Computed values

Hg2Mg2S2SeTe (Cm) was studied in DFT-LDA (remark: doubtful: it includes the strain energy of another functional's geometry), where its energy of mixing from Hg4S2SeTe and Mg4S2SeTe in the Cm structure equals 15.07 meV/atom.